Computed values

1. the gas-phase reaction AsMe2(SH) → AsMe2 + SH: ωB97M-V//PBE0-D3(BJ) (remark: not checked against measurements) bond dissociation enthalpy at 298 K 269.5 kJ/mol, Gibbs energy of reaction at 298 K and 1 bar 225 kJ/mol, Gibbs energy of reaction at 500 K and 1 bar 195 kJ/mol, Gibbs energy of reaction at 700 K and 1 bar 165 kJ/mol
2. pre-reaction complex for the gas-phase abstraction reaction Ga(C2H5)3 + OH → Ga(CH3CH)(C2H5)2 + H2O, in the doublet electronic state: r2SCAN-D4//ωB97X-D3(BJ) (remark: not checked against measurements) enthalpy at 298 K relative to the separated reactants -209.8 kJ/mol
3. rutile magnesium fluoride, Si(i): r2SCAN with HSE06 band edges (remark: a lower state may be missing; a charge may not be stable; an unsure finite-size correction; the host's gap may be too narrow) transition level above valence band (-2/-3) 9.27 eV, transition level below conduction band (-2/-3) 0.20 eV
4. one Ru adatom at the A step of Co(0001), the step with a square microfacet: transition-state theory on RPBE (remark: the same calculation in r2SCAN+rVV10 missed its lab check on barriers; only a scale, as the barrier is under 3 kT) rate per path of hopping on the terrace (100 °C) 1.1e+11 s⁻¹, rate per path of hopping on the terrace (250 °C) 2.5e+11 s⁻¹, rate per path of hopping on the terrace (400 °C) 4e+11 s⁻¹
5. the gas-phase reaction Be(OtBu)2 → Be(OH)(OtBu) + Me2C=CH2: CCSD(T)//PBE0-D3(BJ) (remark: not checked against measurements) reaction enthalpy at 298 K 56.8 kJ/mol
6. adsorbed SiH4 on Si-terminated TaSi2(10-12): rev-vdW-DF2 (remark: some starts fell apart, so it may be short-lived) zero-point energy change on adsorption 0.02 eV, net Bader charge on the adsorbate -0.52 e, work function change on adsorption (one adsorbate per 1.53 nm²) -0.12 eV, highest harmonic wavenumber of the adsorbate 2087 cm-1
7. gaseous MoOCl(NEt2), name: chloro(diethylamido)oxomolybdenum: ωB97M-V//ωB97X-D3(BJ) (remark: a ground state's spin is unsure) ground-state spin multiplicity 3
8. gas-phase dissociative ionization e⁻ + Zr(NMe2) → Zr + NMe2⁺ + 2 e⁻: B2GP-PLYP-D3(BJ)//ωB97X-D3(BJ) (remark: not checked against measurements; a ground state's spin is unsure; an atom's spin-orbit lowering may be too small; the ion is taken intact, though it has a lower isomer) thermochemical threshold energy at 0 K 12.35 eV